Ca-Zn-Al compound CaZnAl, (100) surface slab, approximately 9 Å thick, indexed in the ordered unit cell, with Mg on the outermost Al sites by hybrid DFT (HSE06) → theoretical bandgap 0.00 eV
Co-Ni compound CoNi [#187], (11-20) face, 4.9 Å thick layer by DFT (PBEsol) → theoretical bandgap 0.00 eV